Computed values

MgO(100) with a Ti3SiC2(10-12) overlayer
functional: r²SCAN+rVV10
remark: this method failed a lab check: work of separation
work of interfacial separation: 0.806 J/m2

Pna21 BiInO3(110) on Fd-3m Ge(100), fit 2
functional: r²SCAN+rVV10
work of interfacial separation: 1.46 J/m2
minimum interfacial distance: 1.80 angstrom
interfacial dipole shift: -0.0234 eV

Hf2N2S(01-11) with a GdAlO3(100) overlayer, coincidence cell 2
functional: r²SCAN+rVV10
work of interfacial separation: 1.35 J/m2
minimum interfacial distance: 2.16 angstrom
interfacial dipole shift: -0.759 eV

ZrGeO4(001) with a CaO(100) overlayer
functional: r²SCAN+rVV10
work of interfacial separation: 1.17 J/m2
minimum interfacial distance: 2.30 angstrom
interfacial dipole shift: -2.40 eV

YF3(010) covered by AgMg(110)
functional: r²SCAN+rVV10
interfacial distance: 2.35 angstrom

Immm RbO(011) on R-3c Al2O3(0001)
functional: r²SCAN+rVV10
work of interfacial separation: 1.29 J/m2
minimum interfacial distance: 1.78 angstrom
interfacial dipole shift: -2.50 eV

In0.3125Al0.25Ga0.4375As/In0.375Al0.5625Ga0.0625As0.75P0.25 heterostructure, (001) orientation, at the in-plane lattice constant of InP
functional: HSE06 + spin-orbit coupling
electron barrier from In0.3125Al0.25Ga0.4375As into In0.375Al0.5625Ga0.0625As0.75P0.25: 0.387 eV
hole barrier from In0.3125Al0.25Ga0.4375As into In0.375Al0.5625Ga0.0625As0.75P0.25: 0.252 eV
computed energy gap of In0.3125Al0.25Ga0.4375As: 1.01 eV
computed energy gap of In0.375Al0.5625Ga0.0625As0.75P0.25: 1.65 eV

Cu2O(110) with a cubic CdSe(110) overlayer, coincidence cell 2
functional: r²SCAN+rVV10
work of interfacial separation: 0.913 J/m2
minimum interfacial distance: 2.22 angstrom
interfacial dipole shift: 0.141 eV

Si(100) with a BaMoO4(001) overlayer
functional: r²SCAN+rVV10
work of interfacial separation: 1.01 J/m2
minimum interfacial distance: 1.75 angstrom
interfacial dipole shift: -1.71 eV

Ge/Zn0.125Mg0.875S on Ge(110)
functional: HSE06 + spin-orbit coupling
hole barrier from Ge into Zn0.125Mg0.875S: 3.08 eV
computed energy gap of Ge: 0.716 eV
computed energy gap of Zn0.125Mg0.875S: 4.23 eV

NdGaO3(001) with a ScPt(110) overlayer
functional: r²SCAN+rVV10
minimum interfacial distance: 1.99 angstrom
interfacial dipole shift: -0.266 eV

4H SiC(11-20)/Sr2Sn(100)
functional: r²SCAN+rVV10 with HSE06 band edges
hole barrier from SiC into Sr2Sn: -1.91 eV
electron barrier from Sr2Sn into SiC: 0.706 eV

LiTaO3(11−20) covered by Pb(111)
functional: r²SCAN+rVV10
interfacial distance: 2.42 angstrom

Y2SiO5(11-1)/RuAl2(001), coincidence cell 2
functional: r²SCAN+rVV10 with HSE06 band edges
hole barrier from Y2SiO5 into RuAl2: -4.68 eV
electron barrier from RuAl2 into Y2SiO5: 1.29 eV

hexagonal BN(0001)/RbAlF4(100)
functional: r²SCAN+rVV10 with HSE06 band edges
hole barrier from BN into RbAlF4: 3.34 eV
electron barrier from RbAlF4 into BN: -0.805 eV

Cu(110) with a ZrSi(010) overlayer, coincidence cell 2
functional: r²SCAN+rVV10
work of interfacial separation: 2.77 J/m2
minimum interfacial distance: 2.33 angstrom
contact potential difference: -0.0315 eV

P-62m TaN(10-11) on Cmc21 Bi2SiO5(100)
functional: r²SCAN+rVV10 with HSE06 band edges
remark: this method failed a lab check: a barrier's change between two metals on one substrate
electron barrier height: 0.769 eV
hole barrier height: 2.97 eV

ilmenite-type lithium metaniobate
functional: r2SCAN
epitaxial strain on GaN(0001) at the optimal symmetry-conserving lattice match: 5.8 %
area of the smallest interface cell matching the GaN(0001) substrate to within 2%: 88 Å²
lattice mismatch strain with GaN(0001) for the best simple match that retains symmetry: 5.8 %
in-plane strain for the best simple epitaxial match to (0001)-oriented GaN: 5.8 %

film of ZrTe5(010) on La4O4Se3(100)
functional: r²SCAN+rVV10 with HSE06 band edges
remark: this method failed a lab check: a barrier's change between two metals on one substrate
electron barrier height: 1.66 eV
hole barrier height: 0.565 eV

film of Li(110) on MgCN2(01-12), coincidence cell 2
functional: r²SCAN+rVV10 with HSE06 band edges
remark: this method failed a lab check: a barrier's change between two metals on one substrate
electron barrier height: 1.31 eV
hole barrier height: 3.71 eV

Mg3P2O8(011) with a Sn(110) overlayer
functional: r²SCAN+rVV10
remark: this method failed a lab check: work of separation
work of interfacial separation: 0.348 J/m2

Sn(100) on PbF2(110) (fluorite structure)
functional: r²SCAN+rVV10
interfacial distance: 2.86 angstrom

Cr3Ge contact to SiGe(100)
functional: r²SCAN with HSE06 band edges
electron barrier height: 0.679 eV
hole barrier height: 0.355 eV

R-3m RbTbSe2(0001) on R-3m Bi2Te2S(0001)
functional: r²SCAN+rVV10 with HSE06 band edges
remark: 4f levels left out
hole barrier from RbTbSe2 into Bi2Te2S: 1.12 eV
electron barrier from Bi2Te2S into RbTbSe2: 3.42 eV

SnO(001) with a TaIr3(100) overlayer
functional: r²SCAN+rVV10
remark: this method failed a lab check: work of separation
work of interfacial separation: 2.40 J/m2

La2Au2Ge3 (Cmcm)
functional: r2SCAN
volumetric mass density: 9.42 g/cc
energy relative to the most stable decomposition products: 55 meV atom⁻¹
E_coh: 4.55 eV/atom
density of states at the Fermi energy: 0.25 per eV per atom

KErS2(0001)/Ta3N5(001)
functional: r²SCAN+rVV10 with HSE06 band edges
remark: 4f levels left out
hole barrier from KErS2 into Ta3N5: 0.151 eV
electron barrier from Ta3N5 into KErS2: 1.12 eV

WSi2N4/MoSe2 heterobilayer
functional: r²SCAN+rVV10
binding energy per unit area: 19.1 meV Å⁻²
interlayer distance: 3.39 angstrom
dipole-induced potential step at the interface: -0.150 eV

BeTa gate electrode on Al2O3
functional: r2SCAN
remark: a learned potential made the glass; this method failed a lab check: effective work function on HfO₂
WF_eff: 3.86 eV

film of Nb(111) on BaCu2S2(001)
functional: r²SCAN+rVV10 with HSE06 band edges
remark: this method failed a lab check: a barrier's change between two metals on one substrate
electron barrier height: 1.35 eV
hole barrier height: 0.678 eV

cubic TaN(100) with a Ho(0001) overlayer
functional: r²SCAN+rVV10
work of interfacial separation: 3.10 J/m2
minimum interfacial distance: 2.28 angstrom
contact potential difference: 0.404 eV

WSTe/WSeS heterobilayer
functional: r²SCAN+rVV10 with HSE06 band edges
electron barrier from WSeS into WSTe: 0.966 eV